Task: estimate the HSE06 hybrid DFT result for an added P atom (bonded to 3 O at 1.63 to 1.64 Å; 5.9 Å into the amorphous SiO2 from the interface) at a Si dangling bond (backed by three O) with P in place of the Si (charge 0; 5.9 Å into the amorphous SiO2 from the interface) in a stack of N-incorporated SiO2 on Si(001) (remark: one small model of the interface).
Answer: P IAO charge (ground state) 1.29 e

Q: What does HSE06 hybrid DFT give for Mg on Al's site next to Mg on Al's site in α-Al2O3 [R-3c] (charge -1, spin 1/2, about C1 symmetry, nucleus: Al with 6 O at 1.83 to 1.95 Å, 1.95 Å from the atom with the most spin) (remark: the isotropic part lacks core polarization)?
A: The a_iso(²⁷Al) is -13.9 MHz and the b(²⁷Al) = (A_∥ − A_iso)/2 is 0.95 MHz.

Task: estimate the LC-ωPBE-D3(BJ)/SMD//B3LYP-D4 result for the aqueous cleavage of the Al-P bond of AlCl2(H2O)-PH2 (a cluster model of AlP) by HBr (3 further explicit waters, etchant at 1 mol/L, its parts already together, a path on which the metal first binds the new group) (remark: this method missed its lab check; the metal has fewer neighbors than in many solids, so may react far more easily than its film; the metal may hold too few waters; ωB97M-V's barriers on metals are below measured ones).
Answer: ΔG‡ at 25 °C (maximum rise in G from the reactants or any prior minimum) 44.3 kJ mol⁻¹ and common logarithm of the transition-state theory (TST) rate per bond per second with 1 molar pre-associated etchant at 25 °C 5.0

Q: What does r²SCAN on HSE06 geometries give for Sn on Hf's site next to interstitial N in monoclinic HfO2 [P21/c] (charge +2, spin 1/2, about C1 symmetry, nucleus: Hf with 7 O at 2.02 to 2.24 Å and 1 N at 2.60 Å, 2.6 Å from the atom with the most spin) (remark: the isotropic part lacks core polarization)?
A: The isotropic hyperfine coupling constant of ¹⁷⁷Hf is 9.44 MHz and the ¹⁷⁷Hf anisotropic hyperfine parameter b (A∥ = a + 2b) is 0.72 MHz.

Task: estimate the RPBE on r²SCAN geometries result for Ru on Si's site in Pd2Si [P-62m] (the lowest of the inequivalent sites) (remark: not checked against measurements).
Answer: solution energy of Ru relative to bulk Ru and bulk Si 3.26 eV

Task: estimate the HSE06 hybrid DFT result for As(O) in zincite (ZnO) (total magnetization (μB): 1 for q = +2, 2 for q = +1, metastable minimum for q = +2) (remark: one charge is never the lowest (negative U); a lower electronic state was found).
Answer: double donor level (2+/+) above E_v 0.32 eV and double donor level (2+/+) below E_c 2.22 eV

Q: What does r²SCAN+rVV10 give for the reaction O-Ga(NMe2)2* + H2O → O-Ga(NMe2)(OH)* + HNMe2 (co-reactant's ligand exchange; following O-H* + Ga(NMe2)3 → O-Ga(NMe2)2* + HNMe2; the grafted Ga is bonded to one O and one OH of the surface) on hydroxylated rutile SnO2(110) with 4.7 terminal OH and 4.7 bridging OH per nm² (in-plane supercell area 1.29 nm²) (remark: sensitive to the slab's thickness; the reference surface relaxed to a lower form; the starting surface has a lower form; the surface rearranged as it relaxed)?
A: The d(Ga–O) at the TS (bond formed) is 1.89 Å, the d(H–O) at the TS (bond formed) is 1.20 Å, the d(H–N) at the TS (bond formed) is 1.73 Å, the transition-state interatomic distance of the O–H bond broken in the reaction, smaller of two values is 1.03 Å, the transition-state interatomic distance of the O–H bond broken in the reaction, larger of two values is 1.25 Å and the TS bond length of the Ga–N bond that is cleaved is 1.91 Å.

Task: estimate the rev-vdW-DF2 result for the reaction SiH4* → SiH3* + H* on Si-terminated NiSi2(111) precovered with 5.2 CH2CHCH2 per nm² (1.15 nm² cell) (remark: this method missed its lab check on clean surfaces' barriers; the layer has a lower arrangement that the search missed; the surface itself rearranges; the search may have missed a lower arrangement of the layer; it binds differently on the clean surface).
Answer: TS energy shift, covered minus clean surface, gas-referenced 0.56 eV

Task: estimate the DFT (PBEsol) result for tetragonal (P42/nmc) Hf0.5Zr0.5O2 with uncompensated vacancies on 1.56% of the O sites (clamped to the polar phase's (111) plane at 0% biaxial strain, in its own lowest orientation, one quasi-random Hf16Zr16O63 cell) (remark: the same calculation in r2SCAN+rVV10 missed its lab check).
Answer: total energy relative to the ferroelectric orthorhombic (Pca2_1) film 49.7 meV per formula unit

Q: What does HSE06 hybrid DFT give for Co on Al's site in wurtzite AlN [P63mc] (charge -2, spin 1, about C1 symmetry, nucleus: Al with 4 N at 1.81 to 1.94 Å, 3.01 Å from the atom with the most spin) (remark: the isotropic part lacks core polarization)?
A: The a_iso(²⁷Al) is 2.27 MHz and the b(²⁷Al) = (A_∥ − A_iso)/2 is 0.82 MHz.

Task: estimate the r2SCAN meta-GGA result for dissolved Sb in Mo3Al [Pm-3n] (rich limits set by the pure elements or spontaneous vacancies, ignoring other compounds) (remark: this method missed its lab check; this route is in doubt).
Answer: activation energy for Mo-vacancy-mediated diffusion at equilibrium under Mo-rich conditions, referenced to the most stable site 7.67 eV and equilibrium activation energy for diffusion by the Mo vacancy mechanism, relative to its most stable site (Al-rich limit) 5.96 eV

Task: estimate the r²SCAN+rVV10 result for an isolated Co adatom on Cu(100) with 25% Bi in the top layer (remark: the adatom is metastable, as it's lower once it enters or rearranges the surface; the added element's arrangement is assumed).
Answer: d(ad–Cu), shortest, most stable site 2.34 Å, height above the topmost atom of the clean surface at the most stable adsorption site 0.86 Å, Bader charge at the lowest-energy site 0.16 e and size of the adatom's Hirshfeld spin moment at its lowest-energy binding site 2.07 μ_B